Simulation summary

According to transition-state theory on rev-vdW-DF2//r²SCAN+rVV10, the reaction [C4H12NSi]* + RuCpEt(CO)2 → [C4H12NSi]Ru(C5H5)Et(CO)* + CO (RuCpEt(CO)2 = dicarbonyl(cyclopentadienyl)(ethyl)ruthenium) at a full inhibitor layer of bis(dimethylamino)dimethylsilane (bound by SiMe2(NMe2)2 + H* → SiC4H12N* + C2H7N; 0.7 per nm²) on methylated amorphous SiO2 with 2.8 Si-CH3/nm² and 1.4 OH/nm² (model of SiOCH) (cell footprint 1.45 nm², gas pressure set to 10 Pa) (remark: not checked against measurements; from a constrained structure, not a true saddle; one patch of a glass that a learned potential made; the slab may have a lower form; with estimated vibrations) has a log10(k/s⁻¹) from the adsorbed state at 250 °C of -10.9. At the transition-state theory on optB88-vdW//r²SCAN+rVV10 level, the reaction N-H* + MoCl5 → N-MoCl4* + HCl at a full inhibitor layer of 1,2-ethanedithiol (bound by ethanedithiol + NH2* → C2H5S2* + NH3; 3.4 per nm²) on amorphous Si3N4 with 4.3 NH2 and 4.3 NH per nm² (1.16 nm² cell, gas at 10 Pa) (remark: not checked against measurements; its edge-sharing tetrahedra may be unusually reactive; one patch of a glass that a learned potential made; the reference layer relaxed to a lower form; the slab has a lower form; with estimated vibrations) shows a log10(k/s⁻¹) from the adsorbed state at 400 °C of -5.0.